GaTiSi (space group Cmcm), ε_biax = +1.2% in the (001) plane
functional: PBEsol+DMFT
max. long-lived d moment (PM state): 0.105 Bohr magnetons
max. instantaneous d moment: 1.636 Bohr magnetons
quasiparticle mass renormalization: 1.128

WNiS4 (space group P2/c)
functional: PBEsol+DMFT
max. long-lived d moment (PM state): 0.142 Bohr magnetons
max. instantaneous d moment: 0.988 Bohr magnetons
quasiparticle mass renormalization: 1.142

Pt2CoHf (space group P4/mmm)
functional: PBEsol+DMFT
max. long-lived d moment (PM state): 0.609 Bohr magnetons
max. instantaneous d moment: 1.523 Bohr magnetons
quasiparticle mass renormalization: 1.776

SnFe5 (space group Cmmm), fixed Fe5Ge cell
functional: PBEsol+DMFT
max. long-lived d moment (PM state): 2.150 Bohr magnetons
max. instantaneous d moment: 2.502 Bohr magnetons

GaNi2Mn (space group P4/mmm), fixed MnIr2Ga cell
functional: PBEsol+DMFT
max. long-lived d moment (PM state): 3.802 Bohr magnetons
max. instantaneous d moment: 3.908 Bohr magnetons

CuNb2S5O (space group P1)
functional: PBEsol+DMFT
max. long-lived d moment (PM state): 0.063 Bohr magnetons
max. instantaneous d moment: 1.603 Bohr magnetons
quasiparticle mass renormalization: 1.009

AlRh3 (space group P4/mbm), fixed Pd3Al cell
functional: PBEsol+DMFT
max. long-lived d moment (PM state): 0.102 Bohr magnetons
max. instantaneous d moment: 1.259 Bohr magnetons
quasiparticle mass renormalization: 1.195

Ir5Mo (space group Cmmm), P = 16 GPa
functional: PBEsol+DMFT
max. long-lived d moment (PM state): 0.082 Bohr magnetons
max. instantaneous d moment: 1.740 Bohr magnetons
quasiparticle mass renormalization: 1.024

MoWTi2S2Se6 (space group Pmm2), ε_biax = -1% in the (010) plane
functional: PBEsol+DMFT
max. long-lived d moment (PM state): 0.194 Bohr magnetons
max. instantaneous d moment: 1.759 Bohr magnetons
quasiparticle mass renormalization: 1.082

PbFe2I6 (space group C2/m), on the lattice of PbMn2I6
functional: PBEsol+DMFT
max. long-lived d moment (PM state): 3.891 Bohr magnetons
max. instantaneous d moment: 3.906 Bohr magnetons

Co4AgNb (space group F-43m), fixed NbAgCu4 cell
functional: PBEsol+DMFT
max. long-lived d moment (PM state): 0.535 Bohr magnetons
max. instantaneous d moment: 1.776 Bohr magnetons
quasiparticle mass renormalization: 1.884

PtMo3Se8 (space group R-3)
functional: PBEsol+DMFT
max. long-lived d moment (PM state): 1.177 Bohr magnetons
max. instantaneous d moment: 2.061 Bohr magnetons